Computed values

We ran PBE+D3(BJ) on a Bi-for-S substitution (Bi_S) (site 2 of 6) in HfZrSnS₆ (P3m1) (1-in-24 replacement) and found that its calculated occupied-unoccupied gap is 0.000 eV.
When Tl₂Ga₂Se₃Te (P3m1) is calculated with HSE06 hybrid DFT, the calculated occupied-unoccupied gap is 0.134 eV.
We ran PBE+D3(BJ) on a neutral In vacancy (site 2 of 4) in In4TeSe2S (P3m1) (32-atom cell) (remark: doubtful: the moment doesn't fit the electron count, so bands are partly filled on this k-mesh) and found that its calculated occupied-unoccupied gap is 0.000 eV.
When a neutral C self-interstitial (Cᵢ) in graphite (C) (P6₃/mmc) (supercell size: 36 atoms) is calculated with DFT-LDA, the calculated occupied-unoccupied gap is 0.000 eV.